Calculated properties

formula  symmetry  case  functional  remark  lattice thermal conductivity along the a axis within a single 100 nm grain [W/(m·K)]  b-axis κph within one 100 nm crystallite [W/(m·K)]  lattice thermal conductivity along the c axis within a single 100 nm grain [W/(m·K)]
β-pentalithium aluminate  -  at 600 K  DFT-r2SCAN  -  4.3  3.8  3.7
Mg2GeO4 (magnesium orthogermanate)  Imma, no. 74  at 300 K  DFT-r2SCAN  -  9.1  12  9.7
Ca6TeSe5  C2/m, no. 12  at 600 K  r2SCAN+rVV10  -  2.7  2.5  2.8
BaTeF  C2/m  at 300 K  r2SCAN+rVV10  -  1.5  1.9  0.95
Sr-åkermanite (strontium magnesium disilicate)  P-421m, no. 113  at 300 K  DFT-r2SCAN  -  2.4  2.4  1.7
La2O2Se  P63/mmc  at 300 K  DFT-r2SCAN  -  6.5  6.5  4.0
hausmannite (trimanganese tetraoxide)  -  at 600 K  r2SCAN+U  -  6.1  6.1  2.9
Cu3TaTeSe3  R3m  at 300 K  DFT-r2SCAN  -  2.2  2.2  2.3
Cr2UO6  P-31m, no. 162  at 300 K  r2SCAN+U  -  13  13  13
SrCa2F6  I4/mmm, no. 139  at 300 K  DFT-r2SCAN  -  5.0  5.0  3.1
SnVO4  Cmmm, no. 65  at 300 K  r2SCAN+U  -  14  9.6  19
4H-gallium selenide  -  at 300 K  r2SCAN+rVV10  -  12  12  0.57
WMo3Te4S4  P-6m2  at 600 K  r2SCAN+rVV10  metallic, and in good metals electrons carry most of the heat; the lattice part leaves out scattering by electrons, so may be too high  14  14  0.21
HgZnSe2  Cm  at 300 K  r2SCAN+rVV10  -  0.56  1.0  0.52
Zn3As2O6  Pbam  at 300 K  DFT-r2SCAN  -  1.5  1.4  1.6
BaMg2Sb2  I4/mmm, no. 139  at 600 K  r2SCAN+rVV10  -  1.2  1.2  0.50
BaCoTeO6  C2, no. 5  at 600 K  r2SCAN+U  -  3.2  2.7  1.5
Li2CdGeS4  Pmn21, no. 31  at 300 K  DFT-r2SCAN  -  3.4  1.5  2.5
Ba3Cr2MoO9  P63/mmc  at 600 K  r2SCAN+U  -  2.4  2.4  2.8
Ca2ZnMoO6  R3, no. 146  at 300 K  DFT-r2SCAN  -  2.5  2.5  2.2
SrSnS3  Pnma  at 300 K  DFT-r2SCAN  -  1.2  2.8  1.2
AgZn2WO6  P1, no. 1  at 300 K  DFT-r2SCAN  -  2.6  2.6  2.3
Ca2MgAsP  Cmc21, no. 36  at 600 K  DFT-r2SCAN  -  2.0  1.1  1.4
InVO(PO4)  P-1  at 600 K  r2SCAN+U  -  2.3  2.8  2.0
MnPd2O6  P-31m  at 600 K  r2SCAN+rVV10  -  40  40  1.9
Li2MnSiO4 (lithium manganese silicate)  Pc, no. 7  at 300 K  r2SCAN+U  -  5.5  4.2  4.9
SrZrTeO6  P-31c, no. 163  at 300 K  DFT-r2SCAN  -  4.2  4.2  2.4
NiZrTeO6  P-31c, no. 163  at 600 K  r2SCAN+U  -  2.1  2.1  1.9
AgAuGa2Te4  I-4, no. 82  at 300 K  r2SCAN+rVV10  -  0.48  0.48  0.40
CuAuF6  P21/c, no. 14  at 300 K  DFT-r2SCAN  -  3.8  4.2  3.8
M'-type erbium tantalate  -  at 300 K  DFT-r2SCAN  -  5.0  3.4  5.2
Sm2(CN2)3  C2/m, no. 12  at 300 K  DFT-r2SCAN  -  3.7  4.4  7.6